First-principles data

subsurface B interstitial in W(100), 1.2 B/nm², most stable site at a depth of 2.15–4.3 Å
functional: rev-vdW-DF2
z(B) − z(top atoms of clean surface): -4.52 angstrom
nearest-neighbor B–W distance: 1.99 angstrom
QTAIM charge of B: -1.08 e